## Cl on O's site in amorphous InGaZnO4 (cooled at 270 K/ps), at an O site originally bonded to Ga at 1.90 Å, Ga at 2.04 Å, In at 2.12 Å, In at 2.30 Å, Fermi level at the conduction band minimum, against ½Cl2 and ½O2
DFT (r2SCAN) results
remark: a learned potential made the glass; not checked against measurements; one site in one model; includes a lasting rearrangement of the glass
formation energy in charge state +1: 2.06 eV

## amorphous In-Ga-Zn-O (In:Ga:Zn = 1:1:4), In atom (bonded to 5 O; 2.87 Å from the defect) at an O vacancy holding one H (charge +1; as H on metal; the missing O was bonded to 4 Zn; nearest metals Zn at 2.1 Å, Zn at 2.3 Å, Zn at 2.4 Å, Zn at 2.6 Å and Zn at 3.3 Å)
DFT (r2SCAN) results
remark: not checked against measurements; a learned potential made the glass; includes a lasting rearrangement of the glass; without the cell's charged background, about 0.2 eV higher per unit of positive charge; with the core hole its sign may differ
In 1s XPS binding energy shift (initial-state approximation) referenced to the mean of all In sites in the defect-free film: 0.21 eV
initial-state In 1s core-level binding energy shift relative to the same atom in the defect-free structure: 0.09 eV

## beta-Si3N4 (P63/m), Ta_Si, charge +1
DFT (r2SCAN) results
mean QTAIM charge q(N) of 4 atoms 1.9 Å from the centre of the defect: -2.00 e
net Bader charge of one nitrogen atom located 2.9 Å from the centre of the defect: -2.30 e
mean QTAIM charge q(Si) of 3 atoms 3.0 Å from the centre of the defect: 3.09 e
mean QTAIM charge q(Si) of 2 atoms 3.1 Å from the centre of the defect: 3.08 e
mean QTAIM charge q(Si) of 3 atoms 3.2 Å from the centre of the defect: 3.08 e
net Bader charge of one nitrogen atom located 3.2 Å from the centre of the defect: -2.31 e

## Nb (Im-3m), [001](100) slip
PBEsol on r2SCAN geometries results
remark: not checked against measurements
unstable stacking fault energy γ_usf with relaxation only normal to the slip plane: 2106 mJ/m²

## interstitial H near the interface of SiO2 on Si(001) under 1.5% biaxial tension, 5.5 Å into the amorphous SiO2 from interface 1, bonded to 1 O at charge +1, bonded to 1 Si at charge -1
hybrid DFT (HSE06) results
remark: one site in one model; shallow levels aren't counted
thermodynamically stable charge state with the Fermi level at the Si valence band maximum: 1 e
q(EF = EC), Si: -1 e

## BeO (P63mc), IDB*-type inversion domain boundary on the (10-10) plane, repeated every 30 Å
DFT (r2SCAN) results
remark: not checked against measurements
computed band-gap shrinkage: 0.058 eV
valence-band offset relative to the perfect crystal (positive when the edge is higher): 0.051 eV
ΔEc relative to the perfect crystal (positive = higher in energy): -0.006 eV

## polar o-HfO2 with 6.25% of the cations replaced by Ti, (111) film at +3% biaxial strain, one quasi-random Hf30Ti2O64 cell, uniform polarization reversal with oxygen crossing the cation planes, through Pbcm
r2SCAN+rVV10 results
remark: not checked against measurements
activation barrier for ferroelectric switching: 189.5 meV per formula unit
total energy change on polarization reversal with the dopant configuration frozen: 6.9 meV per formula unit
spontaneous polarisation along c, taken as half the switched charge: 79.9 μC/cm2
out-of-plane spontaneous polarization: 45.2 μC/cm2

## scission of surface-bound Al(CH3)2 into surface-bound Al(CH3) and CH3 on Ru(10-15)
r2SCAN+rVV10//rev-vdW-DF2 results
remark: the same calculation in rev-vdW-DF2 missed its lab check
Ea from the adsorbed reactant: 0.04 eV

## ligand substitution in aqueous medium according to [Fe(NO3)2(H2O)4]⁺ + NO3⁻ → [Fe(NO3)3(H2O)2] + 2 H2O, ligand, in any protonation state: nitrate
ωB97M-V/SMD//B3LYP-D4 with 12 explicit outer waters results
remark: this method missed its lab check; the method's mean absolute error on like measurements is 1.8 log units
decadic logarithm of the complexation constant at 25 °C: 1.0
standard free energy of reaction (ΔG°_r, 25 °C): -5.6 kJ/mol

## W(110) (clean surface), surface W atom (bonded to 10 W, and to O of the adsorbate; level with the adsorbate-free surface's top heavy atom; one of 2 alike) beside reacted acetic acid (split into C2H4O (on W) and O (on W)), coverage 0.88 per nm²
r2SCAN on r2SCAN+rVV10 geometries results
remark: other products may be lower
Bader charge on W in the ground state: 0.33 e
final-state partial charge on W from Bader analysis, including the charge of the core hole: -0.23 e
full span of initial-state W 4f7/2 XPS shifts within the set of like atoms (highest − lowest): 0.21 eV

## CaF2 (Fm-3m), O_F-v_F, in the lowest form on its migration path
DFT (PBEsol) results
remark: not checked against measurements
P_min (q = 0), lowest principal value of the elastic dipole tensor Pij (P > 0 for expansion): -0.1 eV
median of the three elastic dipole tensor eigenvalues for the defect with charge 0 (positive when the crystal tends to expand): 0.9 eV
largest principal value of the elastic dipole tensor in charge state 0 (positive for lattice expansion): 1.1 eV

## H2Se on hydroxylated monoclinic ZrO2(-111) with 4.5 bridging OH per nm², coverage 0.75 per nm², reacted: split into SeH (on Zr) and H (on O), 1 Se-H bond opened
rev-vdW-DF2//r2SCAN+rVV10 results
remark: not checked against measurements; other products may be lower
E_ads for reactive adsorption from the gas phase (negative if exothermic): -1.16 eV

## O on N's site in a stack of amorphous HfO2 and amorphous SiO2 between TiN(001) electrodes with 1.7 more O per nm², in the electrode's outer plane at interface 1 (with the amorphous HfO2), at a site bonded to 5 Ti, 8.6×10¹³ per cm²
hybrid DFT (HSE06) results
remark: one site in one model
charge state of the O atom by Bader charge partitioning: -1.42 e

## isolated neutral S–Mo atom pair, lowest electronic state found, head-on collision, by centre-of-mass energy
scalar-relativistic LDA results
remark: not checked against measurements
r_min(E = 1 eV): 1.600 Å
r_min(E = 3 eV): 1.551 Å
r_min(E = 10 eV): 1.436 Å
r_min(E = 30 eV): 1.260 Å
r_min(E = 100 eV): 1.012 Å
r_min(E = 300 eV): 0.781 Å

## hydroxylated α-Al2O3(0001), with 15.3 bridging OH per nm², C atom (in a molecule with no bond to the surface; bonded to 3 F and C; one of 2 alike) of intact adsorbed hexafluoroacetylacetone (enol), coverage 0.73 per nm²
r2SCAN+rVV10 results
remark: at best metastable, as a reacted form is lower
smallest bond length d(C–F): 1.32 Å
maximum C–F bond length: 1.35 Å
bond length d(C-C): 1.54 Å
height relative to the topmost heavy atom of the surface before adsorption: 3.2 Å

## clean monoclinic HfO2(-111) surface, one impact of a neutral 15 eV Ar atom, incident along the normal, aimed at a point 0.1 Å from the middle of the widest gap between the top atoms, on a line that passes 0.30 Å from O 2.0 Å below the top and 1.78 Å from Hf 1.5 Å below the top, slab at 0 K
r2SCAN molecular dynamics results
remark: not checked against measurements; one trajectory, not a mean
KE of reflected Ar: 7.45 eV
reflected Ar energy as a percentage of its incident energy: 49.6 %
exit angle of the scattered Ar from the surface normal: 5 deg
deflection angle of the reflected Ar from its incoming direction: 175 deg

## 7 at.% F-doped silica glass (SiOF) modeled as Si36F8O68, reaction Si-F + HCl → Si-Cl + HF of one molecule with one Si-F bond, mean over 3 typical bonds
r2SCAN+rVV10 results
remark: this method missed its lab check on reaction energies; the glass is a bond-switching model
net reaction energy (zero at infinitely separated molecule and glass, byproduct evolved as free gas, exothermic negative): 0.63 eV

## Sn-substituted GaN (P63mc, Ga-site dopant fraction 2.08%, dopant density 9.2×10²⁰ cm⁻³), periodic array of neutral dopants, at the undoped r2SCAN lattice, no spin-orbit coupling
HSE06 on r2SCAN geometries results
remark: this method missed its lab check
computed ΔEg (undoped host, same electron density, jellium background): -0.102 eV
absorption-edge upshift ΔE (undoped host + jellium, same electron concentration n): 1.250 eV
optical mass m_opt with the donors replaced by host atoms and jellium at the same free-electron count: 0.399 m_e
unscreened ħω_p (undoped host, same electron count, jellium background): 1.78 eV

## amorphous HfO2 between TaN(001) electrodes with 4.8 more O per nm², Ta atom (bonded to 1 O at 1.97 Å and 5 N at 2.17 to 2.25 Å; in the electrode's outer plane) in a stack
LAK ΔSCF on r2SCAN geometries results
remark: atoms' shifts narrowly missed their lab check; one small model of the interface; the stack has a lower, rebuilt form
Ta 4f binding-energy shift from gaseous TaF5 (Fermi-level reference for the solid, vacuum-level reference for the gas): -11.32 eV
Ta 4f BE shift vs. the electrode-interior average: 0.46 eV

## F on O's site in a stack of amorphous Al2O3 between Ru(0001) electrodes, 8.2 Å from the electrode's outer plane at interface 1, in the amorphous Al2O3, at a site bonded to 3 Al, 10.5×10¹³ per cm²
hybrid DFT (HSE06) results
remark: one site in one model; includes another atom's leaving its site; run without spin
number of electrons transferred from the defect to the electrode (Bader): 0.61
d_min of the F atom (bond to Al): 1.83 Å
charge state of the F atom by Bader charge partitioning: -0.93 e

## wz-CoO(0001) with 5.7 bridging OH nm⁻², as a model of the native oxide on cobalt, reaction [C5H7O2]* + Ru(tmm)(CO)3 → [C5H7O2]Ru(tmm)(CO)2* + CO (Ru(tmm)(CO)3 = tricarbonyl(trimethylenemethane)ruthenium) at a full inhibitor layer of acetylacetone (enol) (bound by Hacac + OH* → C5H7O2* + H2O; 2.8 per nm²), less one molecule per cell,, 1.40 nm² cell, gas at 10 Pa
transition-state theory on rev-vdW-DF2//r2SCAN+rVV10 results
remark: not checked against measurements; a higher saddle may lie on the way; this method nearly closes the oxide's gap; with estimated vibrations
log10 of the rate constant from the adsorbed state in s⁻¹ at 250 °C: -12.0

## reaction TeF2(g) + e⁻ → TeF⁺(g) + F(g) + 2e⁻
ωB97M-V//ωB97X-D3(BJ) results
remark: not checked against measurements
thermodynamic threshold (T = 0 K): 12.80 eV

## amorphous SiO2 with 4.1 OH/nm², reaction O-H* + TaCl5 → O-TaCl4* + HCl, 1.45 nm² cell
r2SCAN+rVV10 results
remark: one patch of a glass that a learned potential made; the saddle may be that of another motion; the slab has a lower form
H–Cl separation at the saddle point for the bond that forms: 1.29 Å
Ta–O separation at the saddle point for the bond that forms: 1.92 Å
dTS(O–H) of the bond cleaved in the reaction: 2.29 Å
dTS(Ta–Cl) of the bond cleaved in the reaction: 4.30 Å
TS imaginary frequency (lower bound): 164 cm-1
ΔE_ZPE of the transition state with respect to the isolated reactants: -0.12 eV

## wurtzite-type GaN substituted with beryllium on 18.8% of the cation sites and compensating nitrogen vacancies on 6.25% of the nitrogen sites, stress-free, one quasi-random Ga39Be9N45 cell
hybrid DFT (HSE06) results
remark: the same calculation in r2SCAN+rVV10 missed its lab check
ε∞,⊥: 4.88
high-frequency dielectric constant parallel to the c axis: 5.00